Calculated properties

With r²SCAN, we obtain for Al₂Nb₄C₃ [No. 194] a computed band-gap energy of 0.00 eV.